Computed values

Formula & Space group & Case & Theory & Bulk modulus [GPa] & experimental value \\
\hline
B2 Fe1 Ir1 Sc1 & No. 119 & - & MACE-MPA-0 (machine-learned potential) & 175 & - \\
As3 Ga5 In1 Sb3 & No. 25 & - & SevenNet-0 (machine-learned potential) & 44 & - \\
I2 Yb1 & No. 58 & - & PBEsol & 21 & - \\
Fe1 Mn4 Ta5 & No. 123 & - & PBEsol & 256 & - \\
Cd4 Se1 Sn2 Te5 & No. 156 & - & MACE-MPA-0 (machine-learned potential) & 44 & - \\
Fe5Pt4Mn & Pmmm & - & MACE-MPA-0 (machine-learned potential) & 169 & - \\
Pd2 Pt1 Yb1 & No. 123 & - & PBEsol & 153 & - \\
Pb1 Si1 Y2 & No. 38 & - & PBEsol & 78 & - \\
At2 Sr1 & No. 164 & constrained to the CaAt$_{2}$ lattice & r2SCAN+D3(BJ) & 21 & - \\
rock-salt TaC & No. 225 & - & PET-MAD-S 1.6 (machine-learned potential) & 256 & bulk modulus 283 GPa (rock salt, single crystal, from measured single-crystal elastic constants) \\
Al4 As5 Ga2 P1 & No. 156 & - & SevenNet-l3i5 (machine-learned potential) & 66 & - \\
C1 La1 Si2 V2 & No. 123 & - & MACE-MPA-0 (machine-learned potential) & 147 & - \\